Calculated properties

Task: estimate the HSE06@PBE result for K3TaNbSbO9 (Amm2).
Answer: computed energy gap 4.13 eV

Experimentally, bulk InSb (zincblende, F-43m) has a band gap of 0.17 eV (300 K).
Task: estimate the DFT (PBEsol) result for the (100) face of InSb (indium antimonide) (Imm2) (16.8-Å-thick slab).
Answer: computed energy gap 0.00 eV

Task: estimate the DFT (PBEsol) result for the Ga2InP3(010) surface (Imm2) (5.9-Å-thick slab).
Answer: computed energy gap 0.15 eV

Task: estimate the DFT (PBEsol) result for the (11-20) surface of PtCuAl4 (R-3m) (6.2 Å film).
Answer: computed energy gap 0.00 eV